We ran rev-vdW-DF2 on ordered Sn0.25Ge0.75Se0.5S0.5 [Pm, No. 6] ((001)-plane biaxial strain: +1.5%) and found that its hole conductivity effective mass (directional harmonic mean) is 0.539 mₑ, its total energy per atom referenced to zero strain is 2.498 meV atom⁻¹ and its half-trace of the in-plane stress tensor (compression negative) is 1.225 GPa.

When B1 aluminum nitride (external pressure of 3 GPa) is calculated with r2SCAN meta-GGA, the ΔH relative to the wurtzite (B4) phase is 128.4 meV atom⁻¹.